magnesium molybdenum nitride (MgMoN2) (No. 194), (11-20) face, 4.3 Å slab | PBEsol | surface energy γ: 3.25 J/m²
BaNi3 (P63/mmc), (10-10) surface, 10.6 Å film | HSE06 (remark: doubtful: it includes the strain energy of another functional's geometry) | surface energy γ: 1.30 J/m²